| Compound | Symmetry | Case | Method | Electron work function [eV] | experiment |
|---|---|---|---|---|---|
| Tc2VAs | Fm-3m | (221)-oriented surface | r²SCAN+rVV10 | 4.43 | - |
| W3KTe3 | P63/m | (11-20)-oriented surface | r²SCAN+rVV10 | 3.69 | - |
| CoWP | Pnma | (111)-oriented surface, spin-paired calculation | r²SCAN+rVV10 | 4.66 | - |
| CuGeSbTe | P-421m | (103) surface | r²SCAN+rVV10 | 4.87 | - |
| niggliite (SnPt) | - | (20-21)-oriented surface | GGA-PBEsol | 4.56 | - |
| CuAl2-type Cr2B | - | (112)-oriented surface, spin-paired calculation | r²SCAN | 4.03 | Cr2B (phase not stated): work function 2.58 eV (298 K) |
| Au7Pd | I4/mmm | (114)-oriented surface | r²SCAN | 5.21 | - |
| GaNiLa | P4/nmm | (001)-oriented surface, spin-paired calculation | r²SCAN | 2.17 | - |
| GaTa3Si5 | C2 | (20-1)-oriented surface | r²SCAN | 4.37 | - |
| YTbSb2 | P4/mmm | (110)-oriented surface | r²SCAN | 4.09 | - |
| GaNi12Te20Br3 | P-3m1 | (0001)-oriented surface, spin-paired calculation | r²SCAN+rVV10 | 5.93 | - |
| Mg2Cu | Fddd | (130) surface | r²SCAN | 3.89 | - |
| ZrPt5Al | C2/m | (601) surface | GGA-PBEsol | 4.32 | - |
| Sn4LiSe8 | C2/m | (11-2)-oriented surface | r²SCAN | 4.89 | - |
| Bi6Rh6NiMg4 | Im-3m | (211)-oriented surface, spin-paired calculation | r²SCAN+rVV10 | 4.06 | - |
| Pd2TiSc | Fm-3m | (211)-oriented surface | r²SCAN | 3.54 | - |
| 2H-Ag | - | (10-11)-oriented surface | r²SCAN | 4.24 | Ag (Fm-3m): work function 4.6 eV (approximate) |
| TiVB3 | Cmcm | (010) surface | GGA-PBEsol | 3.93 | - |
| CoTc3 | P63/mmc | (10-10)-oriented surface | r²SCAN | 4.68 | - |
| ZrGa3 | I4/mmm | (101) surface | r²SCAN | 4.47 | - |
| PaV2Si2C | I4/mmm | (110) surface | r²SCAN | 3.44 | - |
| NdCo2Si2 | I4/mmm | (001) surface, another cut, no spin | r²SCAN | 1.93 | - |
| Ta2CS | P-3m1 | (0001) surface | r²SCAN | 5.39 | - |
| SnGaScCaBaO3 | P4/nmm | (103)-oriented surface | r²SCAN | 2.50 | - |
| Al4Ag | R-3m | (10-17)-oriented surface | r²SCAN | 4.14 | - |
| LiPdAl2 | Fm-3m | (111) surface | r²SCAN | 3.37 | - |
| Pa3CsO2N4 | P-3m1 | (0001)-oriented surface | r²SCAN | 1.58 | - |
| C49 TiSi2 | Cmcm | (151)-oriented surface | r²SCAN | 4.38 | TiSi2 (Fddd): work function 3.95 eV |
| Cs2AuH2 | I4/mmm | (100) surface | r²SCAN+rVV10 | 1.90 | - |
| WZrSi | P4/nmm | (001)-oriented surface | r²SCAN | 2.97 | - |
| CuRhMg2Sb2 | I-42d | (101)-oriented surface | r²SCAN+rVV10 | 4.20 | - |
| TiHf2SrN4 | R-3m | (0001)-oriented surface | r²SCAN | 3.20 | - |